Simulation summary

C7H3F2As (P21/m) by HSE06+D3(BJ) -> cell volume per atom 13.4 A^3/atom
W5Co (Cmmm), -2.25% uniaxial strain along [100], other dimensions held by hybrid DFT (HSE06) -> magnetization M 0.42 μ_B/atom